With r²SCAN+rVV10, we obtain for the reaction As-Se + H2 → As-H + H-Se of one molecule with one As-Se bond in As2Se3 with an amorphous structure (at one 2.46 Å bond picked as typical, with the attacked As bonded to 3 Se, and the leaving Se to 1 Se and 1 As at an angle of 108° to the bond, with the molecule beside it, before it reacts) (remark: a learned potential made the glass) a Bader charge of the attacked As of 0.55 e, a Bader charge of the leaving Se of -0.16 e, a Bader charge of the molecule's attacking H of 0.01 e and a Bader charge of the transferred H of -0.06 e.